Computed values

clean (0001) facet of Ru, reaction Ru(C6H6)(chd) → C12H13Ru* + H* (by C-H scission; Ru(C6H6)(chd) = (benzene)(1,3-cyclohexadiene)ruthenium) at a full inhibitor layer of bis(dimethylamino)dimethylsilane (bound by SiMe2(NMe2)2 → SiC6H17N2* + ½ H2; 1.9 per nm²), less one molecule per cell,, 1.57 nm² supercell
functional: r2SCAN+rVV10
remark: not checked against measurements
reaction energy (from the separated reactants to the adsorbed products): -2.52 eV

reaction step from IrCl(CO)₃* and Si(CH₃)₃* to Ir(CO)₃* and SiCl(CH₃)₃* on the Ir(111) facet
functional: r2SCAN+rVV10//rev-vdW-DF2
remark: this method puts whole depositions too far uphill
reaction energy (each species adsorbed separately): 0.73 eV

HfO₂(1̄11) (monoclinic phase, bare surface), etch step HCl(g) → Cl (on 1 Hf) + H (on 1 O) (HCl splitting its H-Cl bond, starting over Hf and O), 1.31 nm² surface cell
functional: RPBE//r2SCAN+rVV10
remark: not checked against measurements
reaction energy (from the separated reactants to the product): -1.29 eV

TiBr₄ + AlI₃ → AlBrI₃ + TiBr₃ reaction with all species adsorbed on Al-terminated Al₃Ti(110)
functional: RPBE//rev-vdW-DF2
remark: this method puts whole depositions too far uphill; the program warned about an electronic state
reaction energy (each species adsorbed separately): 0.75 eV

the reaction SiF3CH3* → SiF2CH3* + F* on Si-terminated MnP-type RhSi(011) (axes b < a < c)
functional: rev-vdW-DF2
remark: not checked against measurements
reaction energy (each species adsorbed separately): -0.71 eV

elementary step SiH₂Cl* → SiHCl* + H* on the Si-terminated (011) surface of IrSi (axes b < a < c)
functional: RPBE//rev-vdW-DF2
remark: not checked against measurements
reaction energy (each species adsorbed separately): -0.24 eV

H-transfer step from adsorbed CCHCHCHCC to the Mo(111) surface, CCHCHCHCC* → CCCHCHCC* + H*
functional: rev-vdW-DF2
remark: not checked against measurements
reaction energy (each species adsorbed separately): -0.49 eV

SiCl₂F_ads → SiCl₂_ads + F_ads on silicon-terminated Mo₅Si₃(110)
functional: RPBE//rev-vdW-DF2
remark: not checked against measurements
reaction energy (each species adsorbed separately): -0.14 eV

a-SiO₂ (4.1 OH/nm²), reaction Mo(CO)6 → Mo(CO)5* + CO at a full inhibitor layer of trimethoxy(phenyl)silane (bound by SiPh(OMe)3 + H* → SiC8H11O2* + CH4O; 2.1 per nm²), 1.45 nm² supercell
functional: rev-vdW-DF2//r2SCAN+rVV10
remark: not checked against measurements; one patch of a glass that a learned potential made; the slab has a lower form
reaction energy (from the separated reactants to the adsorbed products): 1.53 eV
reaction energy (from the separated reactants to the separated products): 0.92 eV

MoOCl₄(a) + H(a) → MoOCl₃(a) + HCl(a) on Mo₃Si(110) (Si-terminated)
functional: RPBE//rev-vdW-DF2
remark: this method puts whole depositions too far uphill
reaction energy (each species adsorbed separately): 0.53 eV

hybrid organosilica glass (SiCOH) with CH₂ substituted for one in four bridging oxygens (simulation cell Si₃₂C₁₆O₄₈H₃₂), reaction Si-O + HCl → Si-Cl + H-O of one molecule with one Si-O bond, attack on Si bonded to 3 O and 1 C, cleaving one typical 1.62 Å bond to O that bridges 2 Si at 142°
functional: PBE0-D3(BJ) on r2SCAN+rVV10 geometries
remark: the same calculation in r2SCAN+rVV10 missed its lab check on reaction energies; the glass is a bond-switching model; the attacked bond doesn't fully break
reaction energy (from the free gas and the empty glass, negative if favourable): 1.45 eV

clean Si(001)-(2×1) apart from the reaction site, reaction PH2* → PH* + H* (decomposition of an adsorbed fragment; the group's H moves to a surface Si atom that is two bonds from its site, and its P atom bonds to a surface Si atom that is two bonds from its site) at the two atoms of one dimer (Ge-PH2 and Ge-H), 2.36 nm² surface cell
functional: r2SCAN+rVV10
remark: not checked against measurements; a bare dimer is flat rather than buckled in some state
reaction energy: -0.46 eV
reaction energy (to the product, at the best site found): -0.69 eV

clean (110) facet of W, reaction [C5H7O2]* + HfCp2Me2 → Me* + [C5H7O2]Hf(C5H5)2Me* (HfCp2Me2 = bis(cyclopentadienyl)dimethylhafnium) at a full inhibitor layer of acetylacetone (enol) (bound by Hacac → C5H7O2* + ½ H2; 2.7 per nm²), 1.48 nm² supercell
functional: optB88-vdW//r2SCAN+rVV10
remark: not checked against measurements
reaction energy (from the separated reactants to the adsorbed products): 0.03 eV

NH₃(a) + F(a) → NH₂(a) + HF(a) on CoSi₂(111) (Si-terminated)
functional: r2SCAN+rVV10//rev-vdW-DF2
remark: not checked against measurements
reaction energy (each species adsorbed separately): 0.99 eV

splitting of surface-bound CHNH into surface-bound CNH and one hydrogen adatom on the silicon/titanium-terminated (131) face of C54 TiSi₂ (a-axis shortest, c-axis longest)
functional: rev-vdW-DF2
remark: not checked against measurements
reaction energy (each species adsorbed separately): 0.46 eV

MoO₂(NH₂)(ad) → MoO₂(NH)(ad) + H(ad) on β-Mo₂N(001) (Mo/N-terminated)
functional: rev-vdW-DF2
remark: this method puts whole depositions too far uphill
reaction energy (each species adsorbed separately): 0.13 eV

2×1-reconstructed clean Si(001), reaction NH3(g) → NH2* + H* (dissociative adsorption) at neighbouring atoms of two dimers in one row (bare Si and bare Si), 2.36 nm² surface cell
functional: r2SCAN+rVV10
remark: not checked against measurements; the path was followed in a higher electronic state
reaction energy (from the separated reactants to the product): -2.21 eV

(111) surface of platinum carrying 5.6 Cl per nm² on the terrace, etch step *PtCl3 + *Cl → PtCl4(g) (the Pt is an adatom, and takes Cl from the terrace), 1.07 nm² surface cell
functional: rev-vdW-DF2//r2SCAN+rVV10
remark: not checked against measurements; its electronic state is in doubt; the open-shell product is less sure
reaction energy (to the separated products): 3.88 eV
desorption energy of the gaseous product: 3.73 eV
desorption energy of the gaseous product (from its lowest adsorbed form found): 3.91 eV

a-Si₃N₄ with 4.3 F/nm² and 4.3 NH/nm², reaction MoCl5 → MoCl4* + Cl* (opening one of the surface's Si-N bonds), 1.16 nm² supercell
functional: rev-vdW-DF2//r2SCAN+rVV10
remark: not checked against measurements; its edge-sharing tetrahedra may be unusually reactive; one patch of a glass that a learned potential made; the slab has a lower form
reaction energy (from the separated reactants to the adsorbed products): -0.71 eV

a-Al₂O₃ (7.2 OH/nm²), reaction [C2H5O]* + Mo(cht)(CO)3 → [C2H5O]Mo(cht)(CO)2* + CO (Mo(cht)(CO)3 = tricarbonyl(cycloheptatriene)molybdenum) at a full inhibitor layer of ethanol (bound by EtOH + OH* → C2H5O* + H2O; 5.4 per nm²), less one molecule per cell,, 1.11 nm² supercell
functional: ωB97M-V//r2SCAN+rVV10
remark: not checked against measurements; one patch of a glass that a learned potential made; the slab has a lower form
reaction energy (from the separated reactants to the adsorbed products): -0.12 eV
reaction energy (from the separated reactants to the separated products): -0.10 eV

O-transfer step from adsorbed CH₂C(O)N to the Cu(111) surface, CH₂C(O)N* → CH₂CN* + O*
functional: optB88-vdW//rev-vdW-DF2
remark: not checked against measurements
reaction energy (each species adsorbed separately): 0.04 eV

AlF₃_ads → AlF₂_ads + F_ads on aluminum-terminated Al₃Ta(110)
functional: optB88-vdW//rev-vdW-DF2
remark: this method puts whole depositions too far uphill
reaction energy (each species adsorbed separately): 0.83 eV

the reaction Co(acac)2* → Co(acac)* + acac* on Co(0001), acac: acetylacetonate
functional: optB88-vdW//rev-vdW-DF2
remark: this method puts whole depositions too far uphill
reaction energy (each species adsorbed separately): 0.28 eV

*CHNH₂ → *CNH₂ + *H on t-WSi₂(112) (tetragonal phase, Si-terminated)
functional: rev-vdW-DF2
remark: not checked against measurements; the surface itself rearranges
reaction energy (each species adsorbed separately): -0.10 eV